DFT results

gas-phase reaction B(CH₃)(NH₂)₂ + NH₃ → B(NH₂)₃ + CH₄ / transition-state theory with Eckart tunneling on PBE0-D3(BJ)//ωB97X-D3(BJ) (remark: the same calculation in ωB97M-V missed its lab check on rates) / log10(k∞/cm³ molecule⁻¹ s⁻¹) at 100 °C: -39.3 / log10(k∞/cm³ molecule⁻¹ s⁻¹) at 200 °C: -34.0 / log10(k∞/cm³ molecule⁻¹ s⁻¹) at 300 °C: -30.3 / log10(k∞/cm³ molecule⁻¹ s⁻¹) at 400 °C: -27.6